Simulation summary

Calculations on a complex of W incorporated on the Hf sublattice and Sc incorporated on the Hf sublattice in monoclinic HfO2 (charge +2, spin 1/2, about C1 symmetry, nucleus: Sc with 7 O at 2.09 to 2.30 Å, part of the defect, 2.18 Å from the atom with the most spin) with r2SCAN on HSE06 geometries (remark: transition-metal guests' couplings missed their lab check) yield an isotropic ⁴⁵Sc hyperfine coupling constant A_iso of -12.3 MHz and an axial ⁴⁵Sc HFC parameter b (A_∥ = A_iso + 2b) of 0.45 MHz.